## CuCa₂O₃ (space group #71), Te replacing Ca, sublattice concentration 1/10
hybrid DFT (HSE06) results
energy of substitution: 5.5 eV

## wolframite-type MgWO4 (space group P2/c), Rh substituting for W, 1 in 8
optB86b-vdW results
cell spin magnetic moment: 3 Bohr magnetons
largest on-site spin moment: 1.244 Bohr magnetons

## InNi₂Pu₂ (space group #127), neutral Ni antisite on the Pu site, 30-atom simulation cell, with respect to the elemental phases
DFT (LDA) results
remark: not the ground state; doubtful: it includes the strain energy of another functional's geometry
formation enthalpy: 1.6 eV

## Sb₄Te₂S (space group #166), neutral S vacancy, 28-atom simulation cell, with respect to the elemental phases
MS0 results
remark: doubtful: it includes the strain energy of another functional's geometry
formation enthalpy: 1.7 eV

## Zr₂N₂Te (space group #194)
DFT (r2SCAN) results
length of lattice vector a: 3.705 Å
unit-cell parameter c: 14.09 Å
D_calc: 6.704 g/cm^3
mean nearest-neighbour distance: 2.347 Å
shortest interatomic distance: 2.159 Å

## (10-11)-oriented GaFe₆ surface (space group #166), 10.2 Å thick film
DFT (r2SCAN) results
work function φ: 3.9 eV

## RuCuZn2, (110) film, about 8 Å thick, with Ag for the outermost Cu
DFT-PBEsol results
work function φ: 4.7 eV

## B2CS (space group I-42d)
DFT (LDA) results
hole effective mass (harmonic mean over directions): 0.340 m_0

## BaMg3La2 (space group P4/mmm), (110) surface, 11.3 Å film
BEEF-vdW results
density of states within about 0.2 eV of the Fermi energy: 1.245 states/eV per atom

## NiAuSn6 (space group R-3), (10-10) surface, 3.7 Å film
hybrid DFT (HSE06) results
work function φ: 4.4 eV

## MoCa₂N₃ (space group #2), C replacing N (site 2 of 3), sublattice concentration 1/18
hybrid DFT (HSE06) results
remark: doubtful
theoretical largest spacing between adjacent energy levels near the Fermi level: 1.105 eV

## (10-10)-oriented Pd₂Co₃Fe surface (space group #164), 6.8 Å thick film
EAM (force field) results
surface energy σ: 1.8 J m-2